Task: estimate the DFT-r2SCAN result for intermetallic Sc3Ga3Al2 [Cmcm].
Answer: states at the Fermi level 0.62 per eV per atom

Task: estimate the DFT-r2SCAN result for Cu2PO4 [P-1].
Answer: states at the Fermi level 0.18 per eV per atom

Task: estimate the DFT-r2SCAN result for Ba2Rh3PtSb4 [P-4m2].
Answer: states at the Fermi level 0.55 per eV per atom

Task: estimate the DFT-r2SCAN result for intermetallic HfMo2Al2 [P4/mbm].
Answer: states at the Fermi level 0.31 per eV per atom

Q: What does DFT-r2SCAN give for the copper silicide CuSi [Pnma]?
A: The states at the Fermi level is 0.13 per eV per atom.

Q: What does DFT-r2SCAN give for intermetallic V2IrPd3 [Pmm2]?
A: The states at the Fermi level is 0.73 per eV per atom.

Q: What does DFT-r2SCAN give for the scandium hafnium arsenide Sc3Hf5As8 [R-3m]?
A: The states at the Fermi level is 0.40 per eV per atom.

Task: estimate the DFT-r2SCAN result for intermetallic Ba2Sr2Zn3 [R-3m].
Answer: states at the Fermi level 0.90 per eV per atom

Task: estimate the DFT-r2SCAN result for intermetallic MnRh12Ir3 [P4/mmm].
Answer: states at the Fermi level 1.07 per eV per atom

Task: estimate the DFT-r2SCAN result for intermetallic CaPd4In6 [P-6m2].
Answer: states at the Fermi level 0.34 per eV per atom

Task: estimate the DFT-r2SCAN result for Mn3NiPt12 [P4/mmm].
Answer: states at the Fermi level 0.85 per eV per atom

Q: What does DFT-r2SCAN give for B2 MgAu?
A: The states at the Fermi level is 0.27 per eV per atom.

Task: estimate the DFT-r2SCAN result for the gold indium tin antimonide Au4In2SnSb [Fmmm].
Answer: states at the Fermi level 0.37 per eV per atom

Q: What does DFT-r2SCAN give for intermetallic RhPt4Cu4 [I4/mmm]?
A: The states at the Fermi level is 0.83 per eV per atom.

Q: What does DFT-r2SCAN give for intermetallic Ca5Mg3 [Cmmm]?
A: The states at the Fermi level is 0.92 per eV per atom.

Q: What does DFT-r2SCAN give for intermetallic ScV6Ga6 [Immm]?
A: The states at the Fermi level is 0.56 per eV per atom.

Task: estimate the DFT-r2SCAN result for the copper tin germanide Cu6SnGe [Pmm2].
Answer: states at the Fermi level 0.25 per eV per atom

Task: estimate the DFT-r2SCAN result for V6W5Al [Immm].
Answer: states at the Fermi level 0.71 per eV per atom

Task: estimate the DFT-r2SCAN result for intermetallic LaIrSn3 [Pmn21].
Answer: states at the Fermi level 0.35 per eV per atom

Task: estimate the DFT-r2SCAN result for Ti2O [Pnnm].
Answer: states at the Fermi level 0.36 per eV per atom

Q: What does DFT-r2SCAN give for the protactinium cobalt silicide PaCo6Si4 [P-6m2]?
A: The states at the Fermi level is 0.43 per eV per atom.

Q: What does DFT-r2SCAN give for intermetallic Hf3ZrRh2 [P4mm]?
A: The states at the Fermi level is 0.69 per eV per atom.

Task: estimate the DFT-r2SCAN result for intermetallic Ca4Ga3Al [Pmm2].
Answer: states at the Fermi level 0.45 per eV per atom

Task: estimate the DFT-r2SCAN result for the scandium molybdenum germanide Sc3Mo2Ge4 [Pnma].
Answer: states at the Fermi level 0.59 per eV per atom

Task: estimate the DFT-r2SCAN result for the lanthanum platinum silicide LaPt3Si [I4mm].
Answer: states at the Fermi level 0.55 per eV per atom

Q: What does r2SCAN+rVV10 give for the nickel palladium telluride NiPd3Te8 [C2/m]?
A: The states at the Fermi level is 0.48 per eV per atom.

Task: estimate the DFT-r2SCAN result for intermetallic Li3Au [Fm-3m].
Answer: states at the Fermi level 0.30 per eV per atom

Q: What does DFT-r2SCAN give for intermetallic HfRu6Al5 [Immm]?
A: The states at the Fermi level is 0.78 per eV per atom.

Task: estimate the DFT-r2SCAN result for intermetallic Co4PdPt4 [I4/mmm].
Answer: states at the Fermi level 0.72 per eV per atom

Task: estimate the r2SCAN+rVV10 result for NbRhTe4 [Pmn21].
Answer: states at the Fermi level 0.14 per eV per atom

Q: What does r2SCAN+rVV10 give for SnAs2Te4 [Cmcm]?
A: The states at the Fermi level is 0.024 per eV per atom.

Task: estimate the DFT-r2SCAN result for La3Ir3Zn2 [Cmcm].
Answer: states at the Fermi level 0.54 per eV per atom